At the r²SCAN ΔSCF level, an O atom (neighbours Ga at 1.85 Å (which has 5 O), In at 2.13 Å (5 O), In at 2.20 Å (5 O), In at 2.21 Å (6 O); 2.43 Å from the defect) at interstitial H (charge -1; as H on metal; nearest metals In at 2.0 Å, In at 2.0 Å, In at 2.5 Å, In at 3.0 Å and Zn at 3.1 Å) in amorphous In-Ga-Zn oxide (In:Ga:Zn = 10:1:1) (remark: not checked against measurements; a learned potential made the glass; usually not the lowest form at this charge; without the cell's charged background, about 0.2 eV higher per unit of positive charge) shows an O 1s binding energy relative to the average for oxygen in the defect-free film of -0.05 eV.